[r2SCAN ΔSCF] a-Ga-Zn-O (cation ratio Ga:Zn = 2:1), Ga atom (with a share of the trapped electrons; neighbours O at 1.95, 1.97 and 2.03 Å; nearest metal Zn at 2.41 Å; 1.56 Å from the defect) at an O vacancy (charge 0; the missing O was bonded to 2 Ga and 1 Zn; nearest metals Zn at 1.3 Å, Ga at 1.6 Å, Ga at 2.8 Å, Ga at 3.2 Å and Ga at 3.5 Å) (remark: not checked against measurements; a learned potential made the glass; includes a lasting rearrangement of the glass): XPS chemical shift ΔEb of the Ga 2p level relative to its mean in the defect-free film = -0.03 eV
[LAK on r2SCAN geometries] a-In-Zn-O (cation ratio In:Zn = 2:1), In atom (bonded to 5 O; 2.80 Å from the defect) at two interstitial H from a split H2 (charge 0; as one H on metal and a hydroxyl; the metals nearest to either H are Zn at 1.7 Å, In at 2.1 Å, In at 2.6 Å, In at 2.8 Å and In at 2.9 Å) (remark: such values missed their lab check, which had only other elements; a learned potential made the glass): ¹¹⁵In quadrupolar coupling constant C_Q = 161 MHz
[RPBE on r2SCAN geometries] NbB2 in P6/mmm, interstitial Be (Be(i)) diffusion (remark: not checked against measurements): migration barrier within the (001) plane = 1.55 eV, barrier to long-range 3D migration = 1.64 eV, transition-state solution energy of Be, highest saddle, vs. elemental bulk Be = 6.40 eV, true interstitial energy above the ground-state configuration on a host lattice site = 0.80 eV, migration barrier for purely interstitial diffusion, without occupying a host lattice site = 0.75 eV
[r2SCAN+rVV10] stibnite Sb2S3, substitutional As impurity at the S site (AsS), 4c Wyckoff site, 3 Sb neighbors, mean distance 2.72 Å: Bader charge of the As atom in charge state +5 = 0.82 e, Bader charge of the As atom in charge state -1 = -0.62 e
[transition-state theory on HSE06-D3(BJ)//r2SCAN+rVV10] α-cristobalite SiO2(101) at a hydroxyl coverage of 4.9 nm⁻² (one OH per silanol Si), reaction O-SiH3* + MeOH → O-SiH2(OMe)* + H2 (co-reactant's ligand exchange; following O-H* + SiH3(NiPr2) → O-SiH3* + HNiPr2; the grafted Si is bonded to one O of the surface), 1.63 nm² supercell (remark: r2SCAN+rVV10 missed its lab check on barriers; a higher saddle may lie on the way): log10 k for the surface reaction of the adsorbed reactant (k in s⁻¹, 300 °C) = -1.1, log10 k for the surface reaction of the adsorbed reactant (k in s⁻¹, 400 °C) = 0.5
[r2SCAN-D4//ωB97X-D3(BJ)] gas-phase proton-transfer reaction BBr3 + H2O2 → BBr2OOH + HBr: heat of reaction ΔH at 298 K = -63.9 kJ/mol
[rev-vdW-DF2] reaction cyclo[CH(Si)CHCHCHCH]* → (Cp)* + Si* on Ni/Si-terminated NiSi(010) (axes b < a < c) (remark: not checked against measurements): energy change of the surface reaction, each species adsorbed on its own = -0.33 eV
[ωB97X-D3(BJ)] transition state of the gas-phase abstraction Ti(N(CH3)2)2Cl2 + CH3 → Ti(N(CH3)2)2Cl + CH3Cl, reaction path with 2S+1 = 2: abs(ν_imag) = 836 1/cm, Ti–C bond length (additional bond between the reactants) = 3.74 Å, Mayer bond order (MBO) of the additional Ti–C bond linking the reactants = 0.20, Hirshfeld partial charge summed over the first reactant's atoms = -0.07 e, total spin population on the atoms of the first reactant = 0.51
[rev-vdW-DF2] chd adsorbed on Mo(110) precovered with 2.3 (EtCp) per nm², 1.75 nm² cell, chd: 1,3-cyclohexadiene (remark: this method missed its lab check on clean surfaces): adsorption energy ΔE_ads (exothermic negative) = -1.14 eV
[r2SCAN+rVV10] Br-exchanged β-Si3N4(0001) (initially 6.0 OH and 6.0 NH per nm², 2.0 OH per nm² replaced by Br), 1.50 nm² surface cell (remark: the starting surface has a lower form): vacuum potential energy step change from the unmodified surface, relative to the deep-slab potential = -0.11 eV
[DD-r2SCAN] monoclinic HfO2 in P21/c, Ba–Ta defect pair (BaHf–TaHf), most stable configuration of each charge state (remark: the supercell may bias an open shell's anisotropy; not checked against measurements): ∂E^f/∂ε_biax, (001) plane, tensile ε > 0, q = -2, EF = VBM = -414 meV/%, strain derivative of the defect formation energy under uniaxial tension along [100], charge state -2, Fermi level at the VBM = -200 meV/%
[PBEsol at r2SCAN's lattice] bromellite (BeO), substitutional B impurity at the Be site (BBe), charge +1, C3v symmetry, atom: the defect's B, with 4 O as neighbours: Einstein frequency along the stiffest axis (all other atoms fixed) = 838 1/cm